First-principles data

compound; space group; case; functional; result
ilmenite-type MnGeO3; R-3; at 300 K; r2SCAN+U; "phonon thermal conductivity (κph) 11 W/m-K; κ_lat without phonon-isotope scattering 11 W/m-K; lattice thermal conductivity at a grain size of 100 nm 6.5 W/m-K; lattice thermal diffusivity (D_lat) 3.6 mm²/s; volumetric heat capacity at constant volume 2.95 MJ/(m³ K); anharmonic phonon linewidth as a percentage of phonon frequency (weighted by heat capacity) 1.8"
monoclinic V5S8; C2/m; at 300 K; r2SCAN; "phononic part of the thermal conductivity for heat flow along the crystallographic a axis 5.2 W/m-K; κL along b 7.4 W/m-K; κL along c 6.2 W/m-K"
monoclinic AlTe; C2/m; at 300 K; r2SCAN+rVV10; "phononic part of the thermal conductivity for heat flow along the crystallographic a axis 2.0 W/m-K; κL along b 12 W/m-K; κL along c 2.5 W/m-K"
orthorhombic KSmF4; Pnma; at 300 K; r2SCAN; "phonon thermal conductivity (κph) 2.9 W/m-K; κ_lat without phonon-isotope scattering 2.9 W/m-K; lattice thermal conductivity at a grain size of 100 nm 2.3 W/m-K; lattice thermal diffusivity (D_lat) 1.1 mm²/s; volumetric heat capacity at constant volume 2.53 MJ/(m³ K); anharmonic phonon linewidth as a percentage of phonon frequency (weighted by heat capacity) 3.1"